With PBEsol, we obtain for a free-standing 2D crystal of Mo3SSe2Te3 a theoretical band-gap energy of 0.0 eV.